First-principles data

| Formula | System | Functional | Remark | Core-level Pt 4f7/2 binding energy (from the Fermi level, calibrated to one measured line) [eV] | Core-level Pt 4f7/2 binding-energy shift (relative to the substrate's own line) [eV] |
|---|---|---|---|---|---|
| bare Pt(111) surface | surface Pt atom (bonded to 9 Pt, and to O of the adsorbate; level with the adsorbate-free surface's top heavy atom; one of 2 alike) beside the adsorbed product of the step H2O → OH* + H* (H2O dissociates at a bond to H), 0.94 nm⁻² coverage | RPBE ΔSCF on r2SCAN+rVV10 geometries | the program warned about the relaxation's electronic state; the product may have lower forms | 71.07 | 0.01 |